Computed values

CeHoEr2N4 (P2/m) by r2SCAN => total magnetic moment without the 4f contributions of Ho and Er 0.57 μB per formula unit, magnetization (excl. Ho/Er 4f moments) 0.057 T, spin polarization at the Fermi level in percent, excluding the 4f moments of Ho and Er 70